Calculated properties

We ran r2SCAN+D3(BJ) on bismuth substituting for selenium (site 6 of 6) in InSe3 (space group P1) (with 2.78% bismuth) and found that its total magnetic moment per cell is 1 μ_B and its largest local magnetic moment (spin contribution) is 0.317 μ_B.
When cadmium substituting for mercury in AgGaHg2Te4 (space group I-42m) (1 in every 8 substituted) is calculated with r²SCAN, the cell parameter a is 6.468 Å, the c-axis lattice parameter is 12.64 Å, the average nearest-neighbor distance at the 4-coordinate dopant site is 2.833 Å and the volume change per atom is 0.001 %.
When the (11-20) LaPRh surface (space group P63/mmc) (film 8.2 angstroms in thickness) is calculated with PBEsol, the electronic DOS in a window of about ±0.2 eV centered on the Fermi energy is 0.897 states/eV per atom.
We ran r²SCAN on chlorine substituting for selenium in Cd2HgSeTe2 (space group Cm) (1 in every 6 substituted) and found that its cell parameter a is 15.11 Å, its lattice constant b is 4.610 Å, its c-axis lattice parameter is 6.406 Å, its average nearest-neighbor distance at the 4-coordinate dopant site is 2.970 Å and its volume change per atom is 1.570 %.
Measurements on undoped CuO2Sc (phase not stated) find an optical gap of 3.3 eV. When phosphorus substituting for oxygen in 2H-CuO2Sc (1 in every 16 substituted) is calculated with PBEsol, the calculated largest energy gap near the Fermi level is 1.611 eV and the calculated energy separation between the highest filled and lowest empty states is 0.000 eV.
When lead substituting for indium in AgIn3Rh2Y3 (space group P-62m) (with 16.7% lead) is calculated with optB88-vdW, the electronic DOS in a window of about ±0.4 eV centered on the Fermi energy is 0.587 states/eV per atom.
We ran HSE06 on GeO8Zr3 (space group I-42m) and found that its calculated largest energy gap near the Fermi level is 5.767 eV and its calculated energy separation between the highest filled and lowest empty states is 5.767 eV.
We ran r²SCAN on AlPTi3 (space group Cmcm) and found that its calculated density is 3.999 g/cc, its mean nearest-neighbour distance is 2.433 Å, its cell parameter a is 3.376 Å, its lattice constant b is 10.92 Å, its c-axis lattice parameter is 9.084 Å and its average bond length from P to its 6 closest atoms is 2.355 Å.